formula; case; method; remark; result
NH₂/NH-terminated amorphous Si₃N₄ (4.3 NH₂/nm², 4.3 NH/nm²); "reaction [C5H9O2]* + HfCl4 → Cl* + [C5H9O2]HfCl3 at a full inhibitor layer of pivalic acid (bound by tBuCOOH + NH2* → C5H9O2* + NH3; 3.4 per nm²), 1.16 nm² cell"; r²SCAN+rVV10; "not checked against measurements; from a constrained structure, not a true saddle; its edge-sharing tetrahedra may be unusually reactive; one patch of a glass that a learned potential made; the slab has a lower form"; "transition-state energy referenced to the reactants at infinite separation 3.37 eV; surface reaction barrier starting from the adsorbed state 3.75 eV"
bare (111) face of copper; "reaction CoCp2 → C10H9Co* + H* (by C-H scission; CoCp2 = bis(cyclopentadienyl)cobalt) at a full inhibitor layer of aniline (bound by aniline → C6H6N* + ½ H2; 5.4 per nm²), less one molecule per cell,, 1.48 nm² cell"; rev-vdW-DF2//r²SCAN+rVV10; "not checked against measurements; a higher saddle may lie on the way; an unconfirmed saddle"; "transition-state energy referenced to the reactants at infinite separation 3.05 eV; surface reaction barrier starting from the adsorbed state 3.81 eV; change in transition-state energy due to the inhibitor (inhibited − uninhibited, most favorable site on each) 3.05 eV"
bare (0001) face of ruthenium; "reaction [C5H14NSi]* + AlCl3 → Cl* + [C5H14NSi]AlCl2* at a full inhibitor layer of (dimethylamino)trimethylsilane (bound by SiMe3(NMe2) → SiC5H14N* + ½ H2; 1.9 per nm²), 1.57 nm² cell"; rev-vdW-DF2//r²SCAN+rVV10; "not checked against measurements; from a constrained structure, not a true saddle"; "transition-state energy referenced to the reactants at infinite separation 0.56 eV; surface reaction barrier starting from the adsorbed state 1.85 eV"
a-Al₂O₃ slab with 7.2 surface OH per nm²; reaction GeH4 → GeH3* + H*, 1.11 nm² cell; HSE06-D3(BJ)//r²SCAN+rVV10; "r2SCAN+rVV10 missed its lab check on barriers; one patch of a glass that a learned potential made; the slab has a lower form"; transition-state energy referenced to the reactants at infinite separation 0.94 eV
bare W(110); "reaction HfCl4 → HfCl3* + Cl* at a full inhibitor layer of (dimethylamino)trimethylsilane (bound by SiMe3(NMe2) → SiC5H14N* + ½ H2; 2.0 per nm²), less one molecule per cell,, 1.48 nm² cell"; rev-vdW-DF2//r²SCAN+rVV10; not checked against measurements; "transition-state energy referenced to the reactants at infinite separation -3.05 eV; surface reaction barrier starting from the adsorbed state 0.25 eV; change in transition-state energy due to the inhibitor (inhibited − uninhibited, most favorable site on each) -0.43 eV; reaction energy from the separated reactants to the adsorbed products -3.11 eV"
a-SiO₂ slab with 4.1 surface OH per nm²; "reaction [C4H10O2Si]H* + Ru(EtCp)2 → [C4H10O2Si]Ru(EtCp)* + EtCpH (Ru(EtCp)2 = bis(ethylcyclopentadienyl)ruthenium) at a full inhibitor layer of butyltrihydroxysilane (bound by Si(nBu)(OH)3 + H* → SiC4H11O2* + H2O; 2.8 per nm²), less one molecule per cell,, 1.45 nm² cell"; ωB97M-V//r²SCAN+rVV10; "not checked against measurements; an unconfirmed saddle; one patch of a glass that a learned potential made; the slab has a lower form"; "transition-state energy referenced to the reactants at infinite separation 1.24 eV; surface reaction barrier starting from the adsorbed state 2.37 eV"
a-HfO₂ slab with 6.7 surface OH per nm²; reaction O-H* + SiPh(OMe)3 → O-SiPh(OMe)2* + MeOH (SiPh(OMe)3 = trimethoxy(phenyl)silane), 1.19 nm² cell; HSE06-D3(BJ)//r²SCAN+rVV10; "r2SCAN+rVV10 missed its lab check on barriers; one patch of a glass that a learned potential made; the saddle covers only part of the step"; transition-state energy referenced to the reactants at infinite separation -1.06 eV
clean TiN(100); "reaction RuO4 → RuO3* + O* at a full inhibitor layer of acetylacetone (enol) (bound by Hacac → C5H7O2* + ½ H2; 3.4 per nm²), less one molecule per cell,, 1.78 nm² cell"; r²SCAN+rVV10; "not checked against measurements; from a constrained structure, not a true saddle; its electronic state is in doubt; other bonds change too"; "transition-state energy referenced to the reactants at infinite separation -6.99 eV; change in transition-state energy due to the inhibitor (inhibited − uninhibited, most favorable site on each) -0.01 eV"
amorphous SiOCN (hydrogen content 11 at.%, cell composition Si₄₀O₄₀N₁₈C₁₀H₁₄); reaction Si-N + HF → Si-F + H-N of one molecule with one Si-N bond, mean over 2 typical bonds; PBE0-D3(BJ) on r²SCAN+rVV10 geometries; "barely checked against measurements; the glass is a bond-switching model; probably about 0.2 eV too low, to judge by coupled cluster on molecules; the molecule may have easier ways to react; at some sites the attacked bond doesn't fully break"; "saddle-point energy (isolated molecule + pristine glass taken as zero) 1.30 eV; activation energy relative to the molecule's lowest-energy state next to the bond 1.53 eV"